Computed values

harmonic transition-state theory on rev-vdW-DF2 run on reaction IrCp(CO)2* + O* → Ir(cyclo[CCHCHCHCH])(CO)2* + OH* on Ir(100) (remark: this method missed its lab check on barriers; an adsorbate's ring lies on the surface, and has nearly left its metal) finished: base-10 logarithm of the per-site forward rate constant in s⁻¹ at 200 °C and unit coverages = -0.7, base-10 logarithm of the per-site forward rate constant in s⁻¹ at 300 °C and unit coverages = 1.7, base-10 logarithm of the per-site forward rate constant in s⁻¹ at 400 °C and unit coverages = 3.4, log10(k_rev/s⁻¹) at 300 °C, per site at unit coverages = -4.2
harmonic transition-state theory on rev-vdW-DF2 run on HCHO* → CH2* + O* on Rh(111) already carrying 9.9 × 10¹⁴ CO/cm², simulation cell of 1.01 nm² in the surface plane (remark: this method missed its lab check on clean surfaces' barriers) finished: log10 of the forward rate coefficient in s⁻¹ at 200 °C = -3.3, log10 of the forward rate coefficient in s⁻¹ at 300 °C = -0.6, log10 of the forward rate coefficient in s⁻¹ at 400 °C = 1.3, log10(k_rev/s⁻¹) at 300 °C, per site at unit coverages = 2.9, log10(reaction probability per collision from the gas) at 300 °C, site blocking by the layer ignored = -11.1